Calculated properties

Formula & Space group & System & expt. & Functional & Cohesive energy [eV per atom] \\
\hline
rock-salt sodium iodide & - & geometry: r2SCAN-rVV10 & cohesive energy = 2.5 eV per atom (NaCl structure) & diffusion Monte Carlo & 2.76 \\
KAg2SbS3 & P-1 & - & - & DFT (r2SCAN) & 3.12 \\
Co2FeSi & Fm-3m & - & - & DFT (r2SCAN) & 5.11 \\
BaCuB2O5 & C2 & - & - & r2SCAN+rVV10 & 6.13 \\
orthorhombic cesium sulfate (Cs$_{2}$SO$_{4}$) & Pnma, no. 62 & - & - & DFT (r2SCAN) & 4.26 \\
1T-nickel ditelluride & - & - & - & r2SCAN+rVV10 & 3.55 \\
LiNO3 & R-3c & on the r2SCAN structure & - & diffusion Monte Carlo & 3.82 \\
orthorhombic NaBaP$_{3}$O$_{9}$ & P2$_{1}$2$_{1}$2$_{1}$, no. 19 & - & - & DFT (r2SCAN) & 5.38 \\
orthorhombic Bi$_{2}$I$_{4}$O$_{13}$ & P2$_{1}$2$_{1}$2$_{1}$, no. 19 & - & - & DFT (r2SCAN) & 3.07 \\
anosovite-type tantalum(V) nitride & - & - & - & DFT (r2SCAN) & 7.22 \\
trippkeite copper(II) metaarsenite & - & - & - & DFT (r2SCAN) & 4.10 \\
celestine (SrSO4) & Pnma & - & - & r2SCAN+rVV10 & 5.22 \\
α-beryllium chloride & - & - & BeCl2 (phase not stated): cohesive energy = 3.66 eV per atom (heats of formation) & r2SCAN+rVV10 & 3.86 \\
cubic IrSn$_{2}$ & Fm$\bar{3}$m, no. 225 & - & - & DFT (r2SCAN) & 4.85 \\
spinel mercury chromium sulfide & - & - & - & r2SCAN+rVV10 & 3.80 \\
portlandite (calcium hydroxide) & - & - & cohesive energy = 2097.9 kJ/mol (298 K, enthalpy of atomisation at 298.15 K) & r2SCAN+rVV10 & 4.57 \\